Simulation summary

Within r2SCAN meta-GGA, WV2TaC4 (No. 160) is found to have a density of 10.80 g/cm3, an average distance from each atom to its closest neighbor of 2.129 Å, a lattice parameter a of 3.045 Å, a cell parameter along the c axis of 29.55 Å and an average distance from the W site to its 6 nearest neighbors of 2.168 Å.
K5AuP2 (R-3m) was studied in DFT (PBEsol), where its elastic constant C33 equals 56.11 GPa, its elastic constant C44 equals 4.87 GPa, its Voigt-Reuss-Hill Poisson ratio ν_VRH equals 0.318, its aggregate compressional wave velocity VP equals 3.262 km s⁻¹, its transverse sound velocity vt of the polycrystalline aggregate equals 1.686 km s⁻¹ and its θD^el equals 182.1 K.